Calculated properties

A recoiling F atom in AlF3 (α-AlF3 structure, bonded to 2 Al, 176-atom cell at 0 K, kicked along [-0.74 -0.26 1 0.58], 97° from pointing at a bonded neighbour, on a line that passes 0.1 Å from the F atom 2.9 Å ahead) was studied in r²SCAN molecular dynamics (remark: not checked against measurements), where its displacement threshold Td for residual damage of any type equals 23.7 eV and its TDE for Frenkel pair production (PKA or any other atom) equals 23.7 eV.
Within r²SCAN+rVV10, In6 cluster adsorbed on clean TiC(100) (most favorable stacked or standing-up configuration) is found to have a min. d(In–In), intracluster of 2.99 angstrom, a distance to the nearest surface C atom of 2.29 angstrom, a sum of the Bader charges of the cluster atoms of 0.92 e, a cluster-projected net spin moment, Hirshfeld scheme of 0.0 μ_B and a cluster–support adhesion energy, E_adh (gas-phase cluster fixed in the adsorbed geometry as reference, positive for binding) of 7.62 eV.
Within a mean-field microkinetic model on RPBE//rev-vdW-DF2 (worse than guessing on published processes), thermal ALD of TiSi2 on Si/Ti-terminated C54-TiSi2(131) (axes a < b < c) from TiCpCl3, then Si2H6 (doses: 10 Pa for 2 s then 100 Pa for 10 s, with 5 s purges) (remark: this model missed its lab check; the model has no sink for the precursor's carbon, so any that stays limits growth; saturation is unsure, as dense layers rebuild the surface; no growth of TiSi2; that may be false, as this functional puts deposition too far uphill) is found to have a net Si gain per ALD cycle at a substrate temperature of 100 °C of 0.00 atoms/nm² and a net Ti gain per ALD cycle at a substrate temperature of 100 °C of 0.00 atoms/nm².
Ca-Ta co-doped m-Hf0.5Zr0.5O2 (P21/c), 3.12 cat% Ca and 6.25 cat% Ta (σ = 0, single SQS configuration, Zr15Hf14Ta2CaO64) was studied in DFT (r2SCAN) (remark: not checked against measurements), where its ε∞ (mean) equals 4.73.
Within transition-state theory with Eckart tunneling on r²SCAN-D4//ωB97X-D3(BJ), the gas-phase ligand exchange IrH3F3 + AlH3 → IrH4F2 + AlH2F (remark: not checked against measurements; in ωB97M-V at 300 °C it's limited by collisions, so only an upper bound; a species has a lower, rearranged form; overstated, as the saddle lies below the reactants; the pair may be trapped as a complex; strong spin-orbit coupling is left out; a species is a high-lying quartet, not what would really form) is found to have a common logarithm of the high-pressure limiting rate coefficient in cm³ molecule⁻¹ s⁻¹ at 100 °C of -9.4, a common logarithm of the high-pressure limiting rate coefficient in cm³ molecule⁻¹ s⁻¹ at 200 °C of -9.3, a common logarithm of the high-pressure limiting rate coefficient in cm³ molecule⁻¹ s⁻¹ at 300 °C of -9.3 and a common logarithm of the high-pressure limiting rate coefficient in cm³ molecule⁻¹ s⁻¹ at 400 °C of -9.2.
Within rev-vdW-DF2, the reaction Ir(C2H4)2(Cp)* → Ir(C2H4)(Cp)* + C2H4* on Ir(111) precovered with 5.0 O per nm² (1.61 nm² cell) (remark: this method missed its lab check on clean surfaces' barriers; any barrier to entering the layer is left out) is found to have an apparent activation energy relative to the gas-phase reactant of 0.27 eV.
Within rev-vdW-DF2, the reaction MoBr4* → MoBr3* + Br* on Si-terminated tetragonal MoSi2(112) precovered with 8.1 Cl per nm² (1.24 nm² cell) (remark: this method missed its lab check on clean surfaces' barriers; the layer has a lower arrangement that the search missed; the saddle has no imaginary mode on a rigid slab; the surface itself rearranges; the layer rearranges into a higher form than its reference, and a lower one may exist; may include a further rebuilding of the surface) is found to have an apparent activation energy relative to the gas-phase reactant of 0.72 eV.
The etch step PF3(g) → F (on 1 Si) + PF2 (on 1 C) (PF3 breaking its P-F bond) on bare 4H-SiC (11-20) slab (cell area 1.07 nm²) was studied in ωB97M-V//r²SCAN+rVV10 (remark: not checked against measurements), where its E_ads before reaction (negative = bound) equals -0.70 eV and its product energy with respect to the separated reactants equals -2.64 eV.
Within RPBE//rev-vdW-DF2, the reaction Ta(CH3)3Cl2* → Ta(CH3)3Cl* + Cl* on Al-terminated Al3Ta(110) precovered with 3.6 CH3CH(CH2)CH3 per nm² (1.4 nm² cell) (remark: the barrier may be too high, as the path starts above the reactants' lowest state; the saddle has no imaginary mode on a rigid slab; the layer rearranges into a higher form than its reference, and a lower one may exist; it binds differently on the clean surface) is found to have a ΔETS relative to the clean surface (gas-phase reference for both) of 1.29 eV.
the gas-phase protolysis Rh(hfac)(CO)2 + (CH3)2NNH2 → Rh(CH3N(CH3)NH)(CO)2 + Hhfac (Hhfac: hexafluoroacetylacetone (enol), hfac: hexafluoroacetylacetonate) was studied in r²SCAN-D4//ωB97X-D3(BJ) (remark: the same calculation in ωB97M-V missed its lab check on transition metals' reaction enthalpies), where its ΔrH(298 K) equals 57.9 kJ mol⁻¹.
A Zn atom (bonded to 4 O; 2.91 Å from the defect) at interstitial H (charge -1; as H on metal; nearest metals Ga at 1.6 Å, Zn at 2.2 Å, Ga at 2.5 Å, Zn at 2.9 Å and Zn at 3.0 Å) in amorphous gallium zinc oxide with an atomic Ga:Zn ratio of 1:1 was studied in DFT (r2SCAN) (remark: such values missed their lab check; a learned potential made the glass; usually not the lowest form at this charge), where its nuclear quadrupole coupling constant C_Q of ⁶⁷Zn equals 24.1 MHz and its quadrupolar asymmetry equals 0.75.
Within rev-vdW-DF2, the step H2O* → OH* + H* on p-cymene-precovered Ru(10-15) (0.6 p-cymene/nm²) (1.69 nm² cell, cymene: p-cymene) (remark: this method missed its lab check on clean surfaces' barriers; the search may have missed a lower arrangement of the layer; the clean surface's cell may differ in width) is found to have a ΔETS relative to the clean surface (gas-phase reference for both) of 0.21 eV.